formula, symmetry, case, method, remark, result, expt.
Ni4Au3In3, P2/m, -, BLYP, -, formation enthalpy 0.05 eV/atom, -
MnNaPO₅, P1̄, +4.5% shear deformation between [001] and [010], HSE06, -, total magnetic moment per atom 0.00 μ_B/atom, -
MnCrNb₂, Fm3̄m, -, SevenNet-l3i5 (machine-learned potential), -, longitudinal wave velocity of the polycrystalline aggregate 6.001 km/s; isotropic aggregate VS 2.183 km/s; Debye temperature (elastic) 301.1 K, -
YGeTaO₆, P4₂nm, -, PBEsol, -, volume per atom 11.8 Å^3/atom, -
La5As4Bi, R-3m, -, PBEsol, -, average DOS within approximately ±0.2 eV of the Fermi level 0.213 states/eV per atom, -
Y4PtGa3, Imm2, -, BLYP, doubtful: it includes the strain energy of another functional's geometry, formation enthalpy -0.82 eV/atom, -
ScAgO2, P3m1, -, MS-PBEl, -, electron effective mass m* 0.42 m0, -
SnHf₂In₄O₁₂, P1, -, r²SCAN, -, formation enthalpy -2.47 eV/atom, -
SrNi2Ga5, Immm, -, PBEsol, -, Debye temperature (elastic) 349.3 K, -
VHfSe₄, P2₁/m, ferromagnetically ordered, rev-vdW-DF2, -, total magnetic moment per atom 0.18 μ_B/atom, -
Ag3SnF7, R3m, -, HSE06, doubtful: it includes the strain energy of another functional's geometry, formation enthalpy -1.77 eV/atom, -
Cd2HgZnS4, Pm, +1.5% biaxial strain in the (001) plane, PBEsol, -, reciprocal of the direction-averaged inverse hole effective mass 0.292 m0; strain energy 2.691 meV atom⁻¹; avg. in-plane stress (+ = tension) 1.335 GPa, -
InCsS₂, R3̄m, -, PBEsol, without LO-TO splitting, ω_max(Γ) 277 1/cm, -
27H-silicon carbide, P3m1, "+1% [112̄0] uniaxial strain, lateral dimensions fixed", HSE06, -, average nearest-neighbor distance 1.885 angstrom; shortest Si–neighbor distance in the first coordination shell 1.884 angstrom; longest Si–neighbour distance in the first coordination sphere 1.893 angstrom, -
Cd₂Pb₃S₂Te₃, Cm, -, r²SCAN, -, electron effective mass m* 0.19 m0, -
BSe (boron monoselenide), R3̄m, -, PET-OMAD-S+D3(BJ) (machine-learned potential), -, volume per atom 15.1 Å^3/atom, -
RhLiCs₂F₆, P3̄m1, under uniaxial strain of -2% in the [112̄0] direction, HSE06, doubtful, electron effective mass m* 5.94 m0, -
Nb₂CrZrC₄, C2/m, -, PBEsol, -, average DOS within approximately ±0.2 eV of the Fermi level 0.381 states/eV per atom; spin polarization near the Fermi level 11.70 %; maximum spin magnetic moment on a single atom 1.850 μ_B, -
Sr3Al2O6, I4/mmm, -, rigid-ion Morse (force field), -, modulus of rigidity (Hill average) 35.82 GPa; E_Hill 97.72 GPa; elastic modulus C11 157.9 GPa; elastic modulus C12 154.1 GPa; elastic modulus C13 64.43 GPa; elastic modulus C33 202.2 GPa, -
FeRuSrO₆, P312, -, B3LYP, -, total magnetic moment per atom 0.67 μ_B/atom, -
AuLaBa₂, Pmmn, -, PET-OMat-S (machine-learned potential), -, volume per atom 45.2 Å^3/atom, -
AlLa₂Te, R3̄m, -, SevenNet-l3i5 (machine-learned potential), doubtful: it relaxed to a cell whose proportions differ from the given one's by over 8%, formation enthalpy -0.87 eV/atom, -
C₂Sb₂O₆S₂, C2/c, at p = 6 GPa, optB88-vdW, -, reciprocal of the direction-averaged inverse hole effective mass 0.657 m0, -
C₁₃H₉BrN₂O₂Te, P2₁/c, -, r2SCAN+D3(BJ), -, formation enthalpy -0.07 eV/atom, -
Ru2BiO6, P-31m, "+3% biaxial strain in the (0001) plane, other dimensions held", SevenNet-0 (machine-learned potential), -, strain energy 21.39 meV atom⁻¹; avg. in-plane stress (+ = tension) 8.829 GPa, -
Mo₂Ca₂NO₅, P4/mmm, -, PBEsol, -, frequency of the lowest Γ-point optical mode (negative values denote imaginary frequencies) -84.34 1/cm, -
Mg₂Ba₂Sb₃, C2/m, under uniaxial strain of +1% in the [001] direction, GLLB-SC, -, calculated band-gap energy 0.87 eV, -
VSb₃N₅, Cm, -, r²SCAN, -, volume per atom 15.6 Å^3/atom, -
Zn₃Ta₂Hf, P4/mmm, -, r²SCAN, -, crystal density 12.46 g/cm^3; average nearest-neighbor distance 2.762 angstrom; length of lattice vector a 3.359 angstrom; unit cell dimension c 8.702 angstrom; mean Ta-site bond distance (CN = 14) 2.940 angstrom, -
Cr₃WV₄N₄, Amm2, -, HSE06, -, formation enthalpy -0.51 eV/atom, -
rock salt sodium chloride, Fm3̄m, "(110) biaxial strain, ε∥ = +2.25%, ε⊥ = 0", PBEsol, -, frequency of the lowest Γ-point optical mode (negative values denote imaginary frequencies) 137.4 1/cm; average electronic part of the relative permittivity 2.529; static refractive index n(0) averaged over directions 1.590, "unstrained NaCl (cubic, Fm-3m): electronic permittivity 2.25; unstrained NaCl (halite, cubic, Fm-3m): refractive index 1.544 (at 589 nm)"
Ta4RuFe3, P4/mmm, -, r²SCAN, -, average DOS within approximately ±0.2 eV of the Fermi level 0.586 states/eV per atom; spin polarization near the Fermi level 52.83 %; modulus of rigidity (Hill average) 80.50 GPa; E_Hill 215.9 GPa; elastic modulus C11 332.5 GPa; elastic modulus C12 172.4 GPa, -